First-principles data

r2SCAN+rVV10 predicts that tris(acetylacetonato)ruthenium adsorbed on distorted cubic TaN(100), bare (surface cell area 1.54 nm²) (remark: not checked against measurements; a structure isn't fully relaxed; crowded by its periodic images; the adsorbed molecule has a nearly broken bond; the ideal slab's distortion is peculiar to this cell) has a molecular adsorption energy (negative if bound) of -7.07 eV.

transition-state theory on r2SCAN+rVV10 predicts that the reaction Hf(NMe2)4 → C8H23HfN4* + H* (by C-H scission; Hf(NMe2)4 = tetrakis(dimethylamido)hafnium) at a full inhibitor layer of phenol (bound by phenol → C6H5O* + ½ H2; 2.7 per nm²) on bare W(110) slab (in-plane cell area 1.48 nm², pressure of the gas 10 Pa) (remark: not checked against measurements; a product has no bond to the surface, and might desorb; assumes that the H is carried off; with estimated vibrations) has a log10 of the net rate per site in s⁻¹, ignoring competing reactions (150 °C) of -4.5, a log10 of the net rate per site in s⁻¹, ignoring competing reactions (250 °C) of -4.9 and a log10 of the net rate per site in s⁻¹, ignoring competing reactions (350 °C) of -5.2.

transition-state theory on r2SCAN+rVV10 predicts that the reaction [C4H9S]* + HfCpCl3 → Cl* + [C4H9S]Hf(C5H5)Cl2 (HfCpCl3 = trichloro(cyclopentadienyl)hafnium) at a full inhibitor layer of butanethiol (bound by BuSH + OH* → C4H9S* + H2O; 3.3 per nm²) on non-crystalline HfO2 with 6.7 surface OH groups per square nanometer (in-plane cell area 1.19 nm², pressure of the gas 10 Pa) (remark: not checked against measurements; from a constrained structure, not a true saddle; in the adsorbed product the ligand only bridges to the surface; one patch of a glass that a learned potential made; the constraint may raise the top; the products lie above the transition state; with estimated vibrations) has a log10 of the reverse rate constant in s⁻¹ (250 °C) of 9.3.

optB88-vdW//r2SCAN+rVV10 predicts that the reaction O-H* + Ru(acac)2(CO)2 → O-Ru(acac)(CO)2* + Hacac (Ru(acac)2(CO)2 = bis(acetylacetonato)dicarbonylruthenium) at a full inhibitor layer of (dimethylamino)trimethylsilane (bound by SiMe3(NMe2) + H* → SiC3H9* + C2H7N; 0.7 per nm²) on methylated amorphous SiO2 (a model of SiOCH), with 2.8 Si-CH3 and 1.4 OH per nm² (1.45 nm² cell) (remark: not checked against measurements; from a constrained structure, not a true saddle; one patch of a glass that a learned potential made; the slab may have a lower form; the top may be a constrained point on the way into the layer) has a transition-state energy (relative to the separated reactants) of 0.40 eV and a shift of the transition-state energy by the inhibitor (inhibited less uninhibited surface, each at its best site) of 0.43 eV.

rev-vdW-DF2//r2SCAN+rVV10 predicts that the reaction SiMe2(nOct)(NMe2) → C12H28NSi* + H* (by C-H scission, with the H going to the surface's N; SiMe2(nOct)(NMe2) = (dimethylamino)dimethyl(octyl)silane) on bare TiN(100) surface (surface cell area 1.78 nm²) (remark: r2SCAN+rVV10 missed its lab check on barriers; crowded by its periodic images) has an activation barrier (from the adsorbed state) of 1.20 eV and a transition-state energy (relative to the separated reactants) of -0.36 eV.

optB88-vdW//r2SCAN+rVV10 predicts that the reaction MoCl5 → MoCl4* + Cl* at a full inhibitor layer of aniline (bound by aniline → C6H6N* + ½ H2; 3.9 per nm²) on bare Cu(100) slab (surface cell area 1.01 nm²) (remark: not checked against measurements; the inhibitors move aside, over an unknown barrier; the top may be a constrained point on the way into the layer) has a transition-state energy (relative to the separated reactants) of 0.32 eV and a shift of the transition-state energy by the inhibitor (inhibited less uninhibited surface, each at its best site) of 3.33 eV.

rev-vdW-DF2//r2SCAN+rVV10 predicts that the reaction Si-H* + Ru(dmbd)(CO)3 → Si-Ru(CO)3(dmbd·H)* (Ru(dmbd)(CO)3 = tricarbonyl(2,3-dimethylbutadiene)ruthenium) on fully H-covered 4H-SiC(0001) with one adatom on each top Si site (surface cell area 0.98 nm²) (remark: r2SCAN+rVV10 missed its lab check on barriers; on the hexagonally stacked one of this polytype's two terraces) has an activation barrier (from the adsorbed state) of 2.26 eV and a transition-state energy (relative to the separated reactants) of 1.85 eV.

transition-state theory on optB88-vdW//r2SCAN+rVV10 gives the reaction Hf(MeCp)2Me2 → Hf(MeCp)Me2* + MeCp* (Hf(MeCp)2Me2 = dimethylbis(methylcyclopentadienyl)hafnium) at a full inhibitor layer of butanethiol (bound by BuSH → C4H9S* + ½ H2; 5.7 per nm²) on bare Ru(0001) slab (in-plane cell area 1.57 nm², pressure of the gas 10 Pa) (remark: not checked against measurements; a surface atom is drawn up, over an unknown barrier; from a constrained structure, not a true saddle; the top may be a constrained point on the way into the layer; with estimated vibrations) a log10 of the rate constant of the reaction from the adsorbed state in s⁻¹ (250 °C) of -55.6.

r2SCAN+rVV10 gives the reaction MoOCl4 → MoCl4* + O* on bare Rh(111) slab (surface cell area 0.99 nm²) (remark: not checked against measurements; r2SCAN+rVV10's magnetism here may be an artefact) a reaction energy (from the separated reactants to the adsorbed products, with the surface annealed) of -3.69 eV.

optB88-vdW//r2SCAN+rVV10 predicts that the reaction acetone → acetone* (bound by its C and its O, with one of the surface's OH pulled off it and onto the C in the product's settled form) on amorphous Al2O3 with 7.2 OH per nm² (1.11 nm² cell) (remark: r2SCAN+rVV10 missed its lab check on barriers; a lower path may exist; includes a surface proton's move; one patch of a glass that a learned potential made; the slab has a lower form) has an activation barrier (from the adsorbed state) of 1.13 eV.

r2SCAN+rVV10 gives the reaction [C6H6N]* + MoCl5 → Cl* + [C6H6N]MoCl4 at a full inhibitor layer of aniline (bound by aniline + OH* → C6H6N* + H2O; 3.8 per nm²) on model Ru native oxide: disordered RuO2 overlayer on Ru(0001), 3.8 OH per nm² (surface cell area 1.57 nm²) (remark: not checked against measurements; a structure isn't fully relaxed; from a constrained structure, not a true saddle; one patch of a glass that a learned potential made; the adsorbed precursor is ionized, so this holds only at about one per cell) an activation barrier (from the adsorbed state) of 1.13 eV.

transition-state theory on r2SCAN+rVV10 gives (1,3-cyclohexadiene)(methylcyclopentadienyl)iridium adsorbed on NH2/NH-terminated amorphous Si3N4 (4.3 NH2/nm², 4.3 NH/nm²) (surface cell area 1.16 nm²) (remark: not checked against measurements; one patch of a glass that a learned potential made; the slab has a lower form) a Arrhenius activation energy of molecular desorption (250 °C) of 0.83 eV, a log10 of the prefactor of molecular desorption in s⁻¹ (250 °C) of 18.2, a log10 of the rate constant of molecular desorption in s⁻¹ (150 °C) of 8.3, a log10 of the rate constant of molecular desorption in s⁻¹ (250 °C) of 10.2, a log10 of the rate constant of molecular desorption in s⁻¹ (350 °C) of 11.4 and a log10 of the rate constant of molecular desorption in s⁻¹ (450 °C) of 12.3.

HSE06-D3(BJ)//r2SCAN+rVV10 predicts that the reaction O-[C4H12NSi]* + HfCl4 → O-HfCl3* + [C4H12NSi]Cl at a full inhibitor layer of bis(dimethylamino)dimethylsilane (bound by SiMe2(NMe2)2 + H* → SiC4H12N* + C2H7N; 1.4 per nm²), less one molecule per cell, on Cu2O(100) with a bridging OH density of 5.6 nm⁻², as a model of the native oxide on Cu (surface cell area 1.43 nm²) (remark: not checked against measurements) has a transition-state energy (relative to the separated reactants) of 0.18 eV, an activation barrier (from the adsorbed state) of 2.19 eV, a reaction energy (from the separated reactants to the adsorbed products) of -0.97 eV and a reaction energy (from the separated reactants to the separated products) of -0.32 eV.

r2SCAN+rVV10 predicts that the reaction MoO2Cl2 → MoO2Cl* + Cl* at a full inhibitor layer of (dimethylamino)trimethylsilane (bound by SiMe3(NMe2) → SiC3H9* + C2H6N*; 1.1 per nm²) on Mo(110), with half a layer of O in threefold hollows (2×1) (1.82 nm² cell) (remark: not checked against measurements; from a constrained structure, not a true saddle; the inhibitors move aside, over an unknown barrier) has a transition-state energy (relative to the separated reactants) of -2.39 eV, an activation barrier (from the adsorbed state) of 0.05 eV and a shift of the transition-state energy by the inhibitor (inhibited less uninhibited surface, each at its best site) of -0.26 eV.

r2SCAN+rVV10 predicts that the reaction C6H11O* + H2O → C6H12O + OH* at a full inhibitor layer of 3-hexyne (bound by hexyne + H* → C6H11*; 2.8 per nm²) on wurtzite CoO(0001) with 5.7 bridging OH per nm² (a model of native cobalt oxide) (surface cell area 1.40 nm²) (remark: this method missed its lab check on layers' densities and losses; a higher saddle may lie on the way; includes a rearrangement of the surface; the top comes before the co-reactant splits) has an activation barrier (from the adsorbed state) of 1.25 eV.

optB88-vdW//r2SCAN+rVV10 gives bis(ethylbenzene)molybdenum adsorbed on clean C54-TiSi2(001) (surface cell area 1.57 nm²) (remark: not checked against measurements; a structure isn't fully relaxed; the adsorbed molecule has a nearly broken bond; the slab has a lower form) a molecular adsorption energy (negative if bound) of -2.68 eV.

r2SCAN+rVV10 predicts that RuO4 adsorbed on 2×1 reconstruction of Si(100) with one OH and one H coadsorbed on each dimer and OH at the same end of every dimer in a row (surface cell area 1.18 nm²) (remark: not checked against measurements; a lower, reacted state exists; an electron probably moves on adsorption) has a molecular adsorption energy (negative if bound) of -0.88 eV.

HSE06-D3(BJ)//r2SCAN+rVV10 predicts that SiH3Cl adsorbed on Si0.5Ge0.5(100)-(2×1), with one Cl on each dimer atom (1.22 nm² cell) (remark: not checked against measurements; one random arrangement of the alloy) has a molecular adsorption energy (negative if bound) of -0.26 eV.

transition-state theory on r2SCAN+rVV10 predicts that the reaction MoO2Cl2 → MoO2Cl* + Cl* on H-covered Co(0001) (1 ML, fcc sites) (in-plane cell area 0.84 nm², pressure of the gas 10 Pa) (remark: this method missed its lab check on sticking probabilities; an unconfirmed saddle; another reaction may be faster; the product can fall back, so it assumes a further step that takes 1 s; with estimated vibrations) has a log10 of the net rate per site in s⁻¹, ignoring competing reactions (150 °C) of -22.3, a log10 of the net rate per site in s⁻¹, ignoring competing reactions (250 °C) of -20.4, a log10 of the net rate per site in s⁻¹, ignoring competing reactions (350 °C) of -19.1 and a log10 of the net rate per site in s⁻¹, ignoring competing reactions (450 °C) of -18.1.

rev-vdW-DF2//r2SCAN+rVV10 predicts that the reaction HfCl4 → HfCl3* + Cl* at a full inhibitor layer of butanethiol (bound by BuSH + OH* → C4H9S* + H2O; 5.8 per nm²) on hydroxylated hexagonal La2O3(0001) slab with a surface OH concentration of 10.0 nm⁻² (surface cell area 1.20 nm²) (remark: not checked against measurements; an unconfirmed saddle; the inhibitors move aside, over an unknown barrier; the slab has a lower form; the surface has many forms, and lower ones may exist) has a transition-state energy (relative to the separated reactants) of 2.15 eV, an activation barrier (from the adsorbed state) of 2.46 eV and a shift of the transition-state energy by the inhibitor (inhibited less uninhibited surface, each at its best site) of 4.88 eV.